DFT results

| Formula | Space group | System | Functional | Remark | Result |
|---|---|---|---|---|---|
| MoInO4 | Cmmm | (010) facet, thickness t = 13.6 Å | GAM | - | work function 4.84 eV |
| Ta2WAlC2 | P3m1 | neutral missing tungsten atom (VW) (6-fold site), 48-atom supercell, elemental reference states | WC | doubtful: it includes the strain energy of another functional's geometry | formation energy 0.42 eV |
| Ti6Rh7Al16 | Fm-3m | cadmium-for-aluminum substitution (CdAl) (9-fold site), 1/16 substitution | r²SCAN | - | substitution energy 2.13 eV |
| Mg3Y3Ir2Zn | P31m | La substituting for Y, 1 in 9 | r2SCAN+rVV10 | - | density of states within about 0.4 eV of the Fermi level 0.603 states/eV per atom |
| In6AlPSb6 | P1 | Hg substituting for In (site 3 of 3), 1 in 12 | LDA | doubtful: it includes the strain energy of another functional's geometry | substitution energy 0.69 eV |
| Na2Ga2O2SSe | Pm | neutral Se vacancy, 32-atom cell, from the pure elements | r2SCAN+D3(BJ) | - | formation energy 2.76 eV |
| Sr2FeNbO6 | P2_1/c | neutral missing niobium atom (VNb), 40-site supercell | r2SCAN+rVV10 | not the ground state | net spin moment of the cell 15 μB; largest spin moment on one atom 3.708 μB |
| Pt5In | C2/m | - | HSE06 | doubtful: it includes the strain energy of another functional's geometry | formation energy -0.33 eV/atom |
| TaIrCo | P63/mmc | (10-10) surface, 14.6 Å film | vdW-DF-cx | - | density of states within about 0.2 eV of the Fermi level 0.761 states/eV per atom |
| BaMg3 | Fm-3m | (110) facet, thickness t = 16.5 Å | LDA | doubtful: it includes the strain energy of another functional's geometry | surface energy 0.63 J/m2 |
| BeZn2STe2 | P6_3mc | (10-10) facet, thickness t = 10.4 Å | HSE06 | - | ionization energy 5.54 eV |
| RuAl2 | I4/mmm | silicon-for-ruthenium substitution (SiRu), 1/9 substitution | r²SCAN | - | lattice constant a 3.151 Å; lattice constant c 8.399 Å; mean distance from the doped site to its 14 nearest neighbours 2.841 Å; change in volume per atom 1.276 % |
| NbNiCuAl | F-43m | - | HSE06 | - | density of states within about 0.4 eV of the Fermi level 0.365 states/eV per atom |
| In3GaSe2S2 | Pm | neutral indium antisite on the gallium site (InGa) (next to 1 In and 3 S), 32-atom supercell, elemental reference states | PET-OMAD-S+D3(BJ) (machine-learned potential) | - | formation energy 0.10 eV |
| Mg2In5Bi | Pbam | - | LDA | - | density of states within about 0.4 eV of the Fermi level 0.440 states/eV per atom |
| B3NPAs | Cm | (010) surface, 7.4 Å film | HSE06 | - | computed smallest direct gap 2.021 eV |
| Pd7SnGe2 | Fmmm | Ag substituting for Pd (11-fold site), 1 in 21 | r²SCAN | - | substitution energy 1.04 eV |
| half-Heusler TiPtGe | F-43m | Mg substituting for Ge, 1 in 8 | r2SCAN+rVV10 | - | net spin moment of the cell 2 μB; largest spin moment on one atom 0.617 μB |
| YNiZn3 | P21/m | (010) surface, 6.0 Å film | HSE06 | - | computed band gap 0.00 eV |
| Ca2Y4Ag3 | Amm2 | - | WC | doubtful: it includes the strain energy of another functional's geometry | energy of mixing from Ca2Ag and Y2Ag in the P-62m structure 62.15 meV/atom |
| Fe2Pd6Ag | - | (001)-cut slab, slab thickness of about 8 Å, indexed in the ordered cell, Fe atoms nearest the surface replaced with Ni | HSE06 | - | work function 4.49 eV |
| Mg3BN3 | P4/mmm | Sb substituting for B, 1 in 8 | rSCAN | doubtful: it includes the strain energy of another functional's geometry | substitution energy 6.36 eV |
| Ba2SrCa | F-43m | - | GGA-PBEsol | - | density of states within about 0.4 eV of the Fermi level 1.407 states/eV per atom |
| CuC2N3 | Cmcm | iridium-for-copper substitution (IrCu), 1/6 substitution | TM | doubtful: it includes the strain energy of another functional's geometry | substitution energy 2.91 eV |
| Ti8Pb3SiN4 | R-3m | - | BEEF-vdW | - | density of states within about 0.4 eV of the Fermi level 0.697 states/eV per atom |
| La5SiTe4 | I4/m | - | TM | - | density of states within about 0.2 eV of the Fermi level 0.567 states/eV per atom |
| Sc8InS4 | I4/m | (101) surface, 3.4 Å film | HSE06 | - | work function 2.96 eV |
| Li3MgRh4Zn4 | Cm | - | r2SCAN+SOC | - | density of states within about 0.4 eV of the Fermi level 0.419 states/eV per atom |
| Cd2HgO3 | Imm2 | (010) surface, 21.7 Å film | HISS+SOC | - | ionization energy 6.82 eV |
| PtSSe | - | sheet | GGA-PBEsol | - | electron affinity 4.46 eV |
| SrHg3 | P6_3/mmc | (0001) facet, thickness t = 7.6 Å | r²SCAN | doubtful | density of states within about 0.2 eV of the Fermi level 0.704 states/eV per atom |
| Cs4IrS2O2 | P-1 | - | LDA | doubtful: it includes the strain energy of another functional's geometry | formation energy -1.31 eV/atom |